We ran DD-r2SCAN on a P–P defect pair (P_Si–P_Si) in beta-silicon nitride (total magnetization (μB): 0 for q = 0, 1 for q = -1) (remark: it has rearranged away from the named sites; one charge is never the lowest (negative U)) and found that its E(0/−) - E_VBM is 5.36 eV and its E_CBM - E(0/−) is 1.59 eV. When a vacancy on the O sublattice (V_O) in wurtzite beryllium oxide (total magnetization (μB): 0 for q = -2, 1 for q = -3) is calculated with r²SCAN (remark: one charge is never the lowest (negative U); this method missed its lab check), the E(2−/3−) - E_VBM is 8.04 eV and the E_CBM - E(2−/3−) is 0.52 eV. We ran HSE on a vacancy–B defect pair (V_Si–B_Si) in 3C-silicon carbide [F-43m] (energetically preferred configuration in each charge state) (remark: the spin is unsure; the pair may not be bound; not checked against measurements) and found that its E(−/2−) - E_VBM is 1.85 eV, its rate of change with pressure of ET − EV for the (-1/-2) level is -2 meV/GPa and its pressure derivative of the (-1/-2) level depth below the conduction-band minimum is 0 meV/GPa. We ran DD-r2SCAN on a Rh-for-Sn substitution (Rh_Sn) in cassiterite (tin dioxide) (total magnetization (μB): 1 for q = 0, 0 for q = -1) and found that its E(0/−) - E_VBM is 2.65 eV and its E_CBM - E(0/−) is 1.34 eV.